Computed values

[PBEsol] ZrPtSi (P63mc) (remark: without LO-TO splitting): highest zone-center phonon = 322 cm⁻¹
[HSE03+SOC] (100) ZrNi2Cu surface (#139), film thickness 3.8 Å: calculated band gap = 0.00 eV